DFT results

Compound  Symmetry  System  Theory  Remark  Result
α-quartz SiO2  P3_221  Al(Si)-Al(Si) associate, charge -1, spin 1/2, about C1 symmetry, nucleus: Si with 4 O at 1.58 to 1.62 Å, 3.92 Å from the atom with the most spin  r²SCAN on HSE06 geometries  -  net spin on the atom (in its Voronoi cell) 0.001 electrons
diamond cubic Si  Fd-3m  B on Si's site next to Ga on Si's site, charge -1, spin 1/2, about C3v symmetry, nucleus: Si with 3 Si at 2.34 to 2.37 Å and 1 Ga at 2.43 Å, 3.96 Å from the atom with the most spin, mean of 3 alike  HSE06  probably depends on the cell's size  net spin on the atom (in its Voronoi cell) 0.020 electrons; net p spin on the atom (in its PAW sphere) 0.008 electrons; net d spin on the atom (in its PAW sphere) 0.001 electrons
β-Si3N4  -  Mn(Si) defect, charge 0, spin 3/2, about Cs symmetry, nucleus: Si with 4 N at 1.69 to 1.74 Å, 2.97 Å from the atom with the most spin, mean of 2 alike  PBEsol on HSE06 geometries  -  net spin on the atom (in its Voronoi cell) 0.023 electrons
monoclinic HfO2  P2_1/c  F(i)-H(i) associate, charge +1, spin 1/2, about C1 symmetry, nucleus: F with 2 O at 2.12 to 2.29 Å and 3 Hf at 2.22 to 2.48 Å, part of the defect, 2.12 Å from the atom with the most spin  r²SCAN on HSE06 geometries  -  net spin on the atom (in its Voronoi cell) 0.083 electrons
ordered Hf0.5Zr0.5O2  Pc  N(O) defect, polar orthorhombic phase, Hf and Zr in alternate (001) planes, charge +2, spin 1/2, on the O site with 2 Hf and 1 Zr at a mean 2.11 Å, about C1 symmetry, nucleus: Hf with 7 O at 2.07 to 2.28 Å, 3.1 Å from the atom with the most spin  DD-PBE0 on HSE06 geometries  -  net spin on the atom (in its Voronoi cell) 0.008 electrons
4H-SiC  P63mc  interstitial F next to interstitial F, 4H polytype, charge -1, spin 1/2, about Cs symmetry, nucleus: Si with 4 C at 1.81 to 1.90 Å, 1.81 Å from the atom with the most spin, mean of 2 alike  r²SCAN on HSE06 geometries  this charge is never the stable one  net spin on the atom (in its Voronoi cell) 0.005 electrons